According to DFT (LDA), anatase TiO2 with 1 Zr for Ti in 8 formula units ((101) film at -2% biaxial strain, space group Cm, the ideal anatase cell's axes) (remark: not checked against measurements) has a lattice parameter a of 3.805 Å, a cell length b of 3.693 Å, a cell length c of 9.582 Å, a formula-unit volume of 33.62 Å3 and a maximum absolute deviation of the lattice angles α, β, γ from 90° of 2.8 deg.
At the DFT (r2SCAN) level, sphalerite-type Al0.75Sc0.25N with Zr occupying 6.25% of the cation sublattice and compensating vacancies occupying 2.08% of it (no applied stress, one SQS realization with cell contents Al32Sc12Zr3N48) (remark: not checked against measurements) shows a lattice parameter a of 4.543 Å.